Task: estimate the r²SCAN result for Cu4 Sc1 Zn1 (space group F-43m).
Answer: lowest optical phonon at the zone centre (negative if imaginary) 99.54 cm⁻¹

Q: What does PBEsol give for Sn1 Y1 (space group Cmcm)?
A: The lowest optical phonon at the zone centre (negative if imaginary) is 71.56 cm⁻¹.

Task: estimate the r²SCAN result for hcp Ag (space group P63/mmc) (+2.25% shear strain between [11-20] and [0001]).
Answer: lowest optical phonon at the zone centre (negative if imaginary) 63.10 cm⁻¹

Q: What does r²SCAN give for Cu2 Ge1 O4 (space group C2/c)?
A: The lowest optical phonon at the zone centre (negative if imaginary) is 110.0 cm⁻¹.

Task: estimate the PBEsol result for silicon carbide (space group I212121) (biaxial ε_∥ = +1%, (001) plane).
Answer: lowest optical phonon at the zone centre (negative if imaginary) 221.6 cm⁻¹

Task: estimate the r²SCAN result for Cs1 O4 Rb2 Re1 (space group I-4).
Answer: lowest optical phonon at the zone centre (negative if imaginary) 53.81 cm⁻¹, mean electronic relative permittivity 3.053, long-wavelength refractive index (mean over directions) 1.747 and birefringence (extraordinary less ordinary index) -0.049

Task: estimate the r²SCAN result for Ca2 Co3 Fe1 P2 Si2 (space group C2) (biaxial ε_∥ = +2.4%, (001) plane).
Answer: lowest optical phonon at the zone centre (negative if imaginary) 162.7 cm⁻¹

Q: What does CHGNet 0.3.0 (machine-learned potential) give for SrPt5 (space group P6/mmm) (-2.4% biaxial strain in the (10-10) plane)?
A: The lowest optical phonon at the zone centre (negative if imaginary) is 29.18 cm⁻¹.

Q: What does PBEsol give for Se4 Si1 Sn1 (space group I-4)?
A: The lowest optical phonon at the zone centre (negative if imaginary) is 50.08 cm⁻¹, the mean electronic relative permittivity is 7.653, the mean lattice thermal conductivity at 300 K is 1.636 W/(m K), the lattice thermal conductivity across the c axis at 300 K is 1.389 W/(m K), the mean lattice thermal conductivity at 300 K with a single isotope of each element is 1.661 W/(m K) and the long-wavelength refractive index (mean over directions) is 2.766.

Q: What does PET-OMAD-S (machine-learned potential) give for Se4 Sn1 Sr3 (space group Cmmm)?
A: The lowest optical phonon at the zone centre (negative if imaginary) is 48.63 cm⁻¹.

Task: estimate the r²SCAN result for Bi3 Cl1 O4 (space group P4/mmm) (cell parameters taken from Bi3O4Br).
Answer: lowest optical phonon at the zone centre (negative if imaginary) 51.40 cm⁻¹, mean electronic relative permittivity 5.539, long-wavelength refractive index (mean over directions) 2.353 and birefringence (extraordinary less ordinary index) -0.175

Task: estimate the PBEsol result for Al5 In1 P6 (space group P3m1).
Answer: lowest optical phonon at the zone centre (negative if imaginary) 46.40 cm⁻¹, mean electronic relative permittivity 8.707, mean lattice thermal conductivity at 300 K 32.10 W/(m K), lattice thermal conductivity across the c axis at 300 K 41.51 W/(m K), mean lattice thermal conductivity at 300 K with a single isotope of each element 32.13 W/(m K) and long-wavelength refractive index (mean over directions) 2.951